Calculated properties

crystal & system & method & remark & result \\
\hline
wurtzite AlN with Mg on 12.5% of the cation sites and Ti on 12.5% of the cation sites & stress-free, one quasi-random Al36Mg6Ti6N48 cell, single domain & r2SCAN+rVV10 & - & clamped-ion term e33^(0) -0.50 C/m²; internal-relaxation part of the piezoelectric stress coefficient e33 2.46 C/m²; frozen-ion elastic constant C33 415 GPa \\
the reaction SiHF2* → SiF2* + H* on Si-terminated MnP-type RhSi(011) (axes b < a < c) & - & optB88-vdW//rev-vdW-DF2 & the same calculation in rev-vdW-DF2 missed its lab check & forward activation barrier from the adsorbed reactant 0.28 eV \\
Pt at the coincidence interface of Mo(001) with TiN(001) & one solute atom per 0.79 nm², matched at 8:9 surface cells, rotated by 45°, TiN strained by -0.7% and -0.7% & r2SCAN & this method missed its lab check; an idealized interface, with no sites tried inside the TiN & solute-induced change in the work of separation per solute atom in the Rice-Wang model, solute on the Mo side after fracture (negative = embrittling) 1.03 eV; work of separation with solute minus that without, per area (solute on the Mo side of the fracture) 0.21 J/m² \\
amorphous SiO2 (low density) & one H2 molecule, most favorable site in one cell, center to nearest glass atom 3.05 Å before insertion, shortest contact after insertion 2.75 Å for H–O & r2SCAN on r2SCAN+rVV10 geometries & not checked against measurements; the glass is a bond-switching model & incorporation energy relative to the isolated gas species (negative if bound) -0.05 eV \\